We ran MGGAC on the point defect Zr$_{i}^{×}$ in ZrPd$_{5}$As (P4/mmm) (simulation box of 28 atoms) and found that its density of states within about 0.4 eV of the Fermi level is 0.454 states/eV per atom.
When the point defect V$_{Mg}^{×}$ (11-fold site) in Mg$_{4}$In$_{2}$N (I4$_{1}$/amd) (simulation box of 28 atoms) is calculated with r²SCAN, the density of states within about 0.4 eV of the Fermi level is 0.247 states/eV per atom.
When CoPtSi (F-43m) is calculated with HSE, the density of states within about 0.4 eV of the Fermi level is 0.307 states/eV per atom.
We ran GGA-PBEsol on Ni6Zn8Ga (R-3) and found that its density of states within about 0.4 eV of the Fermi level is 0.514 states/eV per atom, its shear modulus (Hill average) is 42.41 GPa, its Young's modulus (Hill average) is 114.8 GPa, its elastic constant C11 is 195.5 GPa, its elastic constant C12 is 112.8 GPa and its elastic constant C13 is 73.11 GPa.
When the point defect Ge$_{Sb}^{×}$ in Au$_{2}$GeSb (R-3m) (simulation box of 28 atoms) is calculated with r²SCAN, the density of states within about 0.4 eV of the Fermi level is 0.442 states/eV per atom.
When S substituting for C in Ti3AlC (R-3m) (1 in 7) is calculated with r²SCAN, the density of states within about 0.4 eV of the Fermi level is 0.766 states/eV per atom.
We ran GGA-PBEsol on the point defect Ba$_{i}^{×}$ in BaInTeO$_{6}$ (P312) (simulation box of 27 atoms) and found that its density of states within about 0.4 eV of the Fermi level is 0.600 states/eV per atom.
When the point defect V$_{Pt}^{×}$ (site 1 of 3) in Y$_{2}$Pt$_{4}$Al$_{3}$Ge (P-4m2) (simulation box of 30 atoms) is calculated with rMS-RPBEl, the density of states within about 0.4 eV of the Fermi level is 0.465 states/eV per atom.
We ran MS0 on the point defect Al$_{i}^{×}$ in CaAl$_{2}$Si$_{2}$ (P6$_{3}$/mmc) (simulation box of 30 atoms) and found that its density of states within about 0.4 eV of the Fermi level is 0.177 states/eV per atom.
We ran r²SCAN+D3(BJ) on HfSnS$_{3}$Te (Cm) and found that its density of states within about 0.4 eV of the Fermi level is 0.075 states/eV per atom.
We ran optPBE-vdW on the point defect V$_{Rh}^{×}$ (13-fold site) in YSc$_{2}$Rh$_{3}$ (P4/mmm) (simulation box of 24 atoms) and found that its density of states within about 0.4 eV of the Fermi level is 0.546 states/eV per atom.
We ran HSE on the point defect Co$_{Pd}$ in CaPdSi (P2$_{1}$/c) (substituted fraction x = 1/8) and found that its density of states within about 0.4 eV of the Fermi level is 0.266 states/eV per atom.